We ran r²SCAN on CrGdS3 (space group #62) and found that its occupied S 3p band centre relative to the VBM is -3.33 eV.